DFT results

r²SCAN gives cubic AgMgPd2 (space group Fm-3m) a bulk modulus of 124 GPa.
r²SCAN gives tetragonal BaGe2P2 (space group P42mc) a bulk modulus of 54 GPa.
r²SCAN predicts that O3-Na3Ni2O6Sb has a bulk modulus of 120 GPa.
r²SCAN predicts that monoclinic CoSi2Ti2 (space group C2/m) has a bulk modulus of 167 GPa.
r²SCAN predicts that NaCl-type DyP has a bulk modulus of 92 GPa.
r²SCAN predicts that rhombohedral Ag17GePt9 (space group R3m) has a bulk modulus of 142 GPa.
r²SCAN predicts that orthorhombic CuPtS2Sb (space group Cmc21) has a bulk modulus of 105 GPa.
r²SCAN+rVV10 gives cubic Ca2GeO4 (space group Fd-3m) a bulk modulus of 143 GPa.